First-principles data

CrMoO6 [Pmm2, orthorhombic]
functional: PET-OMat-S (machine-learned potential)
remark: without LO-TO splitting
highest phonon wavenumber at q = 0 (without LO–TO splitting): 1013 cm^-1